Simulation summary

## PS [C2/m], on the lattice of AsS
HSE06+D3(BJ) results
computed direct gap Eg,dir: 0.524 eV

## Mg2Sc2O5 [P63/mmc], -4.5% uniaxial strain along [1-100]
r²SCANh results
computed direct gap Eg,dir: 4.777 eV

## 21H-SiC [P3m1], +1.5% biaxial strain parallel to (0001)
GFN1-xTB (tight binding) results
computed direct gap Eg,dir: 2.769 eV
experiment: unstrained SiC (3C, F-43m): smallest direct gap = 5.8 eV (X5v-X1c critical point transition, assigned with band calculation, reflectivity)

## YLa3O6 [R-3]
HSE results
computed direct gap Eg,dir: 5.347 eV
directionally averaged hole effective mass (harmonic mean): 1.899 m0

## B2PN [I-42d]
TASK results
computed direct gap Eg,dir: 2.938 eV

## K3ClBr2 [P-3m1]
GW (G0W0 from HSE06) results
computed direct gap Eg,dir: 7.630 eV

## C10H4Cl2N2S [P-1], at 3 GPa
GW (G0W0 from r²SCAN) results
computed direct gap Eg,dir: 2.883 eV

## Mg2RuH6 [Fm-3m], under 6 GPa pressure
DD-RSH-CAM results
remark: doubtful: the step to a band edge, which was taken from another method's bands, may not hold here
computed direct gap Eg,dir: 5.402 eV

## MgHfN2 [I41/amd]
HSE results
computed direct gap Eg,dir: 1.795 eV

## Al3GaSe6 [Cm], +1.5% biaxial strain parallel to (001)
GGA-PBEsol results
computed direct gap Eg,dir: 2.023 eV

## Ag2SbAlTe4 [C2]
r²SCAN0 results
computed direct gap Eg,dir: 2.100 eV

## Ba2LuBiO6 [C2/m]
sX-LDA results
computed direct gap Eg,dir: 3.510 eV

## C5H8NO3PS [P21/c], under 1.5 GPa pressure
r²SCAN+D4 results
computed direct gap Eg,dir: 2.789 eV

## Sc2GeO4 [R-3m]
GGA-PBEsol results
computed direct gap Eg,dir: 2.247 eV

## argyrodite Li6PSe5Cl
mTASK results
computed direct gap Eg,dir: 2.769 eV

## SO2 [Aea2], under 1.5 GPa pressure
PBEsol+D3(BJ) results
computed direct gap Eg,dir: 3.357 eV